C<sub>10</sub>H<sub>26</sub>Cl<sub>2</sub>MgN<sub>6</sub>O<sub>8</sub> in P-1, #2
functional: r²SCAN+rVV10 shifted to the HSE06 gap
optical absorption edge at 1 μm⁻¹ (direct transitions only): 4.62 eV
calculated absorption edge offset above E<sub>g</sub>: 0.12 eV
optical absorption edge at 10 μm⁻¹ (direct transitions only): 4.62 eV
coefficient of direct absorption for 589 nm light: 0.00 per μm
η<sub>max</sub> of an ideal 0.5 μm thick solar cell (direct transitions only): 0.0 %

C15H13NO4 in P-1
functional: r²SCAN+rVV10
average atomic basin volume of carbon from Bader analysis: 10.0 Å³
average atomic basin volume of hydrogen from Bader analysis: 4.7 Å³
average atomic basin volume of oxygen from Bader analysis: 16.5 Å³
average atomic basin volume of nitrogen from Bader analysis: 14.3 Å³

RbBaCrS<sub>4</sub> in P2<sub>1</sub>/m, #11
functional: r²SCAN+rVV10
Cr atomic magnetic moment μ(Cr): 1.05 μB

La<sub>2</sub>CoIr<sub>3</sub>Si<sub>4</sub> in P-4m2, #115
functional: r2SCAN meta-GGA
La 5d orbital occupancy per atom: 2.3
normalized first moment of the occupied La 5d projected density of states about E<sub>F</sub>: -3.08 eV
La 4f orbital occupancy per atom: 0.2
normalized first moment of the occupied La 4f projected density of states about E<sub>F</sub>: -2.28 eV
Co 3d orbital occupancy per atom: 7.9
normalized first moment of the occupied Co 3d projected density of states about E<sub>F</sub>: -1.96 eV

Fe5Co3 in Imm2
functional: r2SCAN meta-GGA
net spin moment: 2.41 μB/atom

InHfF<sub>6</sub> in Fm-3m, #225
functional: r2SCAN meta-GGA
antiferromagnetic ordering temperature: 68 K
magnetic transition temperature (MFA): 92 K
Curie-Weiss temperature θ<sub>CW</sub>: -92 K
total magnon bandwidth W<sub>mag</sub>: 48 meV

YHfCo2Zn in Imm2
functional: r2SCAN meta-GGA
DOS at the Fermi level (SOC included): 0.54 per eV per atom
cohesive energy E<sub>c</sub> including the spin-orbit interaction: 4.35 eV per atom

AmZnSbO in P4/nmm, #129
functional: r2SCAN meta-GGA
Am atomic magnetic moment μ(Am): 5.59 μB
Sb atomic magnetic moment μ(Sb): -0.05 μB
O atomic magnetic moment μ(O): -0.08 μB